{"formula": "Al₂Ga₂N₃Sb", "sg": "Pm", "xc": "r²SCAN", "density of states within about 0.2 eV of the Fermi level [states/eV per atom]": 0.140}
{"formula": "zinc-blende BP", "case": "uniaxially strained by -1% along [111]", "xc": "GFN1-xTB (tight binding)", "energy relative to the unstrained cell [meV/atom]": 1.353, "uniaxial stress, positive in tension [GPa]": -3.666}
{"formula": "CrZnY₂O₆", "sg": "P2₁/c", "xc": "r²SCAN", "net magnetic moment [μB per atom]": 0.20}
{"formula": "Fe₂OF₃", "sg": "Cmcm", "case": "ε_biax = +1% in the (001) plane", "xc": "PET-OMat-S (machine-learned potential)", "remark": "not the ground state", "energy relative to the unstrained cell [meV/atom]": 1.144, "mean in-plane stress, positive in tension [GPa]": 1.488}
{"formula": "AlB₃N₂P₂", "sg": "Imm2", "xc": "GFN1-xTB (tight binding)", "remark": "doubtful: it relaxed to a cell whose proportions differ from the given one's by over 8%", "hole mass (harmonic mean over directions) [m_e]": 0.533}
{"formula": "FeMn₂Te₃", "sg": "R-3c", "case": "ε_biax = +3% in the (0001) plane", "xc": "PET-OMat-S (machine-learned potential)", "energy relative to the unstrained cell [meV/atom]": 11.46, "mean in-plane stress, positive in tension [GPa]": 2.776}
{"formula": "In₂Sc₂GaN₅", "sg": "R3m", "xc": "mBJ", "remark": "doubtful", "hole mass (harmonic mean over directions) [m_e]": 0.550}
{"formula": "SnSe₂", "sg": "I-42d", "case": "constrained to the GeSe₂ lattice", "measured": "unstrained SnSe2 (P-3m1): band gap = 1.02 eV", "xc": "GLLB-SC", "calculated band gap [eV]": 2.16}
{"formula": "RbPF₆", "sg": "R-3", "xc": "PBEsol", "remark": "without LO-TO splitting", "highest zone-center phonon frequency [cm⁻¹]": 792}
{"formula": "SiGe₃C₄", "sg": "P-43m", "case": "ε_biax = +3% in the (111) plane", "xc": "PBEsol", "lowest optical phonon at the zone centre (negative if imaginary) [cm⁻¹]": 206.3, "mean electronic relative permittivity": 8.149, "long-wavelength refractive index (mean over directions)": 2.855}
{"formula": "InCu3O2", "sg": "Pmma", "xc": "PBE", "bulk modulus [GPa]": 62}
{"formula": "Nb₅Ta₂P₇", "sg": "C2/m", "xc": "PBE", "remark": "doubtful: it includes the strain energy of another functional's geometry", "formation energy [eV per atom]": -0.63}